Simulation summary

With r2SCAN on HSE06 geometries, we obtain for the vacancy-In pair (VZn–InZn) in zincite (ZnO) (charge +1, spin 1, about Cs symmetry, nucleus: Zn with 4 O at 1.93 to 2.02 Å, 2.02 Å from the atom with the most spin, mean of 2 alike) a quadrupole coupling constant of ⁶⁷Zn of 11.6 MHz and an atomic spin population (Voronoi partitioning) of 0.016 electrons.